{"formula": "adsorbed CCHCHCHCHC on Ru(10-11)", "xc": "rev-vdW-DF2", "d(C_ads–Ru_surf), shortest [Å]": 2.08, "d(H_ads–Ru_surf), shortest [Å]": 1.96, "largest C-C bond length inside the adsorbate [Å]": 1.47, "C–H bond length in the adsorbate [Å]": 1.15}